DFT results

OFR2 gives the C_i (q = 0) defect in intermetallic TaIr7 (Fm-3m, No. 225) (32-atom supercell, Ta-rich conditions) (remark: doubtful: it includes the strain energy of another functional's geometry) an E_f of 2.05 eV.
HSE06+D3(BJ) predicts that NbSn2S4Se2 (C2/m, No. 12) has a calculated electronic band gap of 0.00 eV.
r2SCAN gives the Sc_Pd defect in intermetallic Pd3In (Pm-3m, No. 221) (1-in-24 replacement) an energy of substitution of -2.29 eV.
PBEsol predicts that MgMnIn4Se7S (Cm, No. 8) (remark: doubtful) has a magnetic moment per atom of 0.35 Bohr magnetons per atom.
rev-vdW-DF2 gives the V_Hf (q = 0) defect (10-fold site) in Hf3P (hafnium phosphide) (Cmcm, No. 63) (supercell of 24 atoms) a D(E) averaged from about 0.4 eV below to about 0.4 eV above E_F of 0.719 states/eV per atom.
r2SCAN+D3(BJ) gives ZrTiTe6 (zirconium titanium telluride) (P-1, No. 2) a ΔE_f of -0.70 eV per atom.
HSE06 gives a (110)-oriented surface of Sr2Ta2O7 (strontium tantalum oxide) (C2/m, No. 12) (5.6 Å slab) an ionization energy of 7.40 eV.
PBEsol predicts that Te substituting for Se in ZnAl2Se4 (I41/amd) (1 in 32) has an energy of substitution of 0.97 eV.
MS2 gives the (010) surface of KLi2As (Pmmn) (9.9 Å film) an electron affinity (EA) of 1.83 eV.
r2SCAN predicts that the Sb_Hg defect in CdHgZn2Te4 (cadmium mercury zinc telluride) (P-4m2, No. 115) (1-in-4 replacement) has a lattice parameter a of 4.475 angstrom, a lattice parameter c of 12.98 angstrom, a ⟨d⟩ from the doped site to its 4 NNs of 3.015 angstrom and a volume change per atom of 2.103 %.
PBEsol predicts that the V_Mg (q = 0) defect in intermetallic MgRh4Zn2In (P4/mmm, No. 123) (supercell of 32 atoms) (remark: doubtful) has a D(E) averaged from about 0.4 eV below to about 0.4 eV above E_F of 0.718 states/eV per atom.
r2SCAN+rVV10 predicts that a (110)-oriented surface of Y2NiN2 (yttrium nickel nitride) (I4/mmm, No. 139) (9.7 Å slab) has a D(E) averaged from about 0.2 eV below to about 0.2 eV above E_F of 0.132 states/eV per atom.
PBEsol gives a (110) surface slab of intermetallic Ta4Nb4Mo (about 14 Å thick, orientation given in the ordered crystal's axes, with titanium in place of the outermost niobium) a mean distance to the closest neighbouring atom of 2.741 angstrom, a geometric thickness (center to center of the outermost atoms) of 11.40 angstrom and a first-neighbor distance from a substitutional site to the film's host atoms of 2.756 angstrom.
r2SCAN gives the Hg_Se (q = 0) defect (next to 3 Cd and 1 Hg) in PbCd2Hg2Se5 (lead cadmium mercury selenide) (P1, No. 1) (30-atom supercell, referenced to the pure elements) (remark: doubtful: it includes the strain energy of another functional's geometry) an E_f of 2.11 eV.
HISS gives Y2Cu4AlGe3 (P-4m2) a D(E) averaged from about 0.4 eV below to about 0.4 eV above E_F of 0.249 states/eV per atom.
r2SCAN gives CuGa4AlO8 (copper gallium aluminum oxide) (F-43m, No. 216) a D(E) averaged from about 0.4 eV below to about 0.4 eV above E_F of 0.491 states/eV per atom.
LDA predicts that the (110) surface of Sc5MnCu4 (P4/mmm) (4.5 Å film) has a WF of 3.49 eV.
r2SCAN+rVV10 predicts that CsVF3 (cesium vanadium fluoride) (Pm-3m, No. 221) has a maximum spin magnetic moment on a single atom of 2.448 μB.
HSE06 gives a (100) surface slab of intermetallic Sc2Co2Zn (about 10 Å thick, orientation given in the ordered crystal's axes, with iron in place of the outermost cobalt) a calculated electronic band gap of 0.00 eV.
HSE06 gives intermetallic Zr5In3(110) surface (Fmmm, No. 69) (10.2 Å slab) (remark: doubtful: it includes the strain energy of another functional's geometry) a surface energy σ of 1.47 J/m².
vdW-DF3-opt1 predicts that the Ne_i (q = 0) defect in Y2Sn3Sb (yttrium tin antimonide) (I4_1/amd, No. 141) (24-atom supercell, referenced to the pure elements) (remark: doubtful: it includes the strain energy of another functional's geometry) has an E_f of 2.61 eV.
N12 predicts that Sr3NBi (P6_3/mmc, No. 194) (remark: doubtful: it includes the strain energy of another functional's geometry) has a ΔE_f of -0.66 eV per atom.
PBEsol gives intermetallic Ru6NiCu2Al5 (P4mm, No. 99) a compression modulus of 218 GPa.
r2SCAN gives CuNi2GeO6 (R3) (remark: doubtful) a lattice parameter a of 4.901 angstrom and a lattice parameter c of 13.45 angstrom.